First-principles data

Within DFT-r2SCAN, GaRh5Ti4 (P4/mmm) is found to have a mean Bader charge (Ti) of 1.47 e, a mean Bader charge (Rh) of -1.27 e and a mean Bader charge (Ga) of 0.44 e.
NiTi3 (Pm-3n) was studied in DFT-r2SCAN, where its mean Bader charge (Ti) equals 0.69 e and its mean Bader charge (Ni) equals -2.06 e.
Within DFT-r2SCAN, AuV5 (Cmmm) is found to have a mean Bader charge (V) of 0.34 e and a mean Bader charge (Au) of -1.69 e.
Within DFT-r2SCAN, Rh6Ni5V (Immm) is found to have a mean Bader charge (V) of 1.27 e, a mean Bader charge (Ni) of 0.14 e and a mean Bader charge (Rh) of -0.33 e.
ZnCuAs2O7 (P21/c) was studied in r2SCAN+U, where its mean Bader charge (Cu) equals 1.33 e, its mean Bader charge (Zn) equals 1.46 e, its mean Bader charge (As) equals 2.87 e and its mean Bader charge (O) equals -1.22 e.
C4H4Li2O6 (C2221) was studied in r2SCAN+rVV10, where its mean Bader charge (Li) equals 0.90 e, its mean Bader charge (H) equals 0.36 e, its mean Bader charge (C) equals 1.13 e and its mean Bader charge (O) equals -1.30 e.
Al2Cu2Sr (I4/mmm) was studied in DFT-r2SCAN, where its mean Bader charge (Sr) equals 1.35 e, its mean Bader charge (Cu) equals -1.66 e and its mean Bader charge (Al) equals 0.98 e.
Within r2SCAN+U, WFeMg2O6 (P21/c) is found to have a mean Bader charge (Mg) of 1.77 e, a mean Bader charge (Fe) of 1.50 e, a mean Bader charge (W) of 3.22 e and a mean Bader charge (O) of -1.38 e.